First-principles data

According to PET-OMAD-S (machine-learned potential), AlIn$_5$P$_3$As$_3$ (#6) has an energy of formation of -0.2 eV/atom.
According to PBEsol, AlB$_3$SbAs$_3$ (#160) has an energy of formation of 0.2 eV/atom.
According to PBEsol, Zr4CAs4 (I4/mmm) has an energy of formation of -0.4 eV/atom.
According to LDA, ZrSi$_2$GeO$_8$ (#10) (remark: doubtful: it includes the strain energy of another functional's geometry) has an energy of formation of -2.9 eV/atom.
According to LDA, Ge$_2$BiSbTe$_5$ (#8) has an energy of formation of -0.1 eV/atom.
According to LDA, a free-standing 2D crystal of Pd$_3$P$_2$S$_8$ (#164) (number of layers: 1) has an energy of formation of -0.4 eV/atom.
At the PET-OMat-S (machine-learned potential) level, VRh$_2$Sn (#139) shows an energy of formation of -0.4 eV/atom.
At the PBEsol level, Ga4C3 (R-3m) shows an energy of formation of 0.5 eV/atom.